When V2MnCa2O8 (space group C2/m) is calculated with r2SCAN+rVV10 (remark: doubtful: it includes the strain energy of another functional's geometry), the mixing energy relative to Ca2V3O8 and Ca2Mn3O8 in the C2/m structure is -8.104 meV/atom.

We ran r2SCAN+rVV10 on Ca2Mn2VO8 (space group C2) (remark: doubtful: it includes the strain energy of another functional's geometry) and found that its mixing energy relative to Ca2V3O8 and Ca2Mn3O8 in the C2/m structure is -17.05 meV/atom.